DFT results

| Compound | Case | Theory | Remark | Result |
|---|---|---|---|---|
| a-InZnO (In:Zn = 5:1) | O atom (bonded to 2 In and 2 Zn; to 1 In and 2 Zn without the defect; 3.66 Å from the defect) at interstitial H (charge -1; as a hydroxyl; nearest metals In at 2.4 Å, Zn at 2.5 Å, In at 2.7 Å, In at 2.9 Å and In at 2.9 Å) | LAK on r2SCAN geometries | such values missed their lab check; a learned potential made the glass; it may ionize in a larger cell; metals trap two of the electrons, and in HSE06 such forms are almost never as stable as charge +1 | ¹⁷O quadrupolar coupling constant C_Q 1.84 MHz |
| reaction Ni(EtCp)2* → Ni(EtCp)* + (EtCp)* on Ni/Si-terminated NiSi(111) precovered with 3.9 CH3 per nm² | 1.54 nm² cell | optB88-vdW//rev-vdW-DF2 | the same calculation in rev-vdW-DF2 missed its lab check on clean surfaces' barriers; a lower path may have been missed; DFT didn't follow the whole path | barrier height from the adsorbed reactant to the transition state 1.20 eV |
| a free-standing (001) film of 6 cation layers cut from polar orthorhombic (Pca21) ZrO2 | polar axis c, 1×2 cell, with 2 × (OH⁻ added on the positive face and H⁺ added on the negative face), doped with 2 Dy for Zr and 1 O vacancy per 53 Å² cell, dopants in the middle layers | one-shot HSE06 on r2SCAN+rVV10 orbitals and geometries | not checked against measurements; the doped film is only metastable; includes a rearrangement of a face | E_sol per Dy (bixbyite Dy2O3 → monoclinic ZrO2) -0.153 eV per Dy |
| reactant complex of the gas-phase ligand exchange Pt(MeCp)(CH3)3 + Al(C2H5)3 → Pt(C2H5)(MeCp)(CH3)2 + Al(C2H5)2(CH3) | singlet | ωB97X-D3(BJ) | - | r(Pt–C) of the scissile bond 2.06 Å; Pt–C Mayer BO (bond cleaved in the reaction) 0.99; r(Al–C) of the scissile bond 1.99 Å; Al–C Mayer BO (bond cleaved in the reaction) 1.04; platinum–carbon distance for the bond that the reaction forms 4.08 Å; Pt–C Mayer BO (bond made in the reaction) 0.00 |
| β-silicon nitride | Ga at the Si position (GaSi), neutral, 1 unpaired electron | HSE06 | its small supercell probably lowers the symmetry | interatomic separation r(Ga-N) for the 3 N atoms closest to Ga 1.85 Å; Ga–N bond-stretching force constant (3 nearest N neighbours) 14.0 eV/Å²; d(Ga–N) for the 4th nearest N atom 1.95 Å; Ga–N stretching force constant for the 4th nearest N atom 8.5 eV/Å² |
| polar orthorhombic (Pca21) ZrO2 with Tb on 6.25% of the cation sites and compensating vacancies on 1.56% of the O sites | stress-free, one quasi-random Zr30Tb2O63 cell, uniform polarization reversal through the tetragonal structure | r2SCAN+rVV10 | 4f levels left out | transition-state cell volume normalised by the number of cation sites 34.36 Å^3; calculated Eg (at the transition state) 4.18 eV |
| Cl-terminated Si(111) (one Cl per surface Si atom) | one impact of a neutral 25 eV Ar atom, incident along the normal, on a line that passes 1.72 Å from Cl 2.1 Å above the top and 1.72 Å from Si at the top, slab at 0 K, depths below the host's highest atom, negative above it | r2SCAN molecular dynamics | one trajectory, not a mean | kinetic energy of the substrate at t = 210.6 fs 8.84 eV; kinetic energy of the substrate at t = 252.2 fs 9.29 eV; kinetic energy of the substrate at t = 672.5 fs 6.04 eV |
| a-GaZnO (Ga:Zn = 1:1) | hydroxyl's H at interstitial H (charge -1; with two electrons trapped on metals) | LAK on r2SCAN geometries | such values missed their lab check, which had only other elements; a learned potential made the glass; some sites may ionize in a larger cell; most sites include a lasting rearrangement of the glass | average absolute quadrupolar coupling constant C_Q of H-2, 6 sites with its O bonded to 2 Zn 0.263 MHz; average absolute quadrupolar coupling constant C_Q of H-2, 6 sites with its O bonded to 3 Zn 0.204 MHz |